1. HCHO(a) → CH$_{2}$(a) + O(a) on Ru(0001) precovered with 1.3 1,5-COD/nm², 1.59 nm² cell, cod: 1,5-cyclooctadiene: optB88-vdW//rev-vdW-DF2 (remark: the same calculation in rev-vdW-DF2 missed its lab check on clean surfaces' barriers; any barrier to entering the layer is left out) transition-state level on the energy profile, with the gas-phase reactant as zero -0.50 eV
2. HCOOH* → COOH* + H* on Cp-precovered Rh(211) (1.7 Cp/nm²), supercell area of 1.78 nm²: r2SCAN+rVV10//rev-vdW-DF2 (remark: the same calculation in rev-vdW-DF2 missed its lab check on clean surfaces' barriers; the barrier may be too high, as the path starts above the reactants' lowest state; the layer rearranges into a higher form than its reference, and a lower one may exist; the search may have missed a lower arrangement of the layer; any barrier to entering the layer is left out; the saddle is mainly another motion than the bond's breaking; the slab's lower magnetic state isn't used) transition-state level on the energy profile, with the gas-phase reactant as zero -0.84 eV
3. elementary step MoO$_{2}$Cl$_{2}$* → MoOCl$_{2}$* + O* on Al-covered Mo(321) with 5.4 preadsorbed Al atoms per nm², supercell area of 1.11 nm²: rev-vdW-DF2 (remark: this method missed its lab check on clean surfaces' barriers) transition-state level on the energy profile, with the gas-phase reactant as zero -4.84 eV, coverage-induced shift of the transition-state energy from its clean-surface value, both relative to the gas phase 1.05 eV
4. the reaction Ir(MeCp)(chd)* → Ir(MeCp)* + chd* on Ir(111) precovered with 5.6 CO per nm², 1.61 nm² cell, chd: 1,3-cyclohexadiene: RPBE//rev-vdW-DF2 (remark: any barrier to entering the layer is left out; DFT didn't follow the whole path) transition-state level on the energy profile, with the gas-phase reactant as zero 2.64 eV
5. the reaction Co(CO)3(NO)* → Co(CO)2(NO)* + CO* on Si-terminated CoSi2(111) precovered with 2.7 N(CH3)2 per nm², 1.12 nm² cell: optB88-vdW//rev-vdW-DF2 (remark: the same calculation in rev-vdW-DF2 missed its lab check on clean surfaces' barriers; any barrier to entering the layer is left out; DFT didn't follow the whole path) transition-state level on the energy profile, with the gas-phase reactant as zero -0.21 eV